Compound  Symmetry  System  Method  Result
gallium arsenide  F4̄3m  ordered alloy with Cd substituting for 1 of 8 Ga atoms, neutral Ga₇CdAs₈ supercell, space group F4̄3m  r²SCAN  average lattice parameter a referred to the host unit cell 5.718 Å; volume difference from the pure host crystal per cadmium atom 9.4 Å³
silicon  Fd3̄m  ordered alloy with Zn substituting for 1 of 16 Si atoms, neutral Si₁₅Zn supercell, space group F4̄3m  GGA-PBEsol  average lattice parameter a referred to the host unit cell 5.440 Å